When a Ga dangling bond (backed by three N) with added F near the interface of SiO2 on the polar faces of GaN (interface 1 (SiO2 on Ga-polar GaN(0001)), 0.7 Å into the GaN) is calculated with HSE06 (remark: one site in one model; the site was built around H, so may be tight; a lower structure may be missing; not checked against measurements), the binding energy (positive if bound) relative to interstitial F 4.9 Å into the GaN (Fermi level at mid-gap of GaN) is 3.51 eV and the binding energy (positive if bound) relative to interstitial F 4.9 Å into the GaN (Fermi level at the CBM of GaN) is 3.30 eV.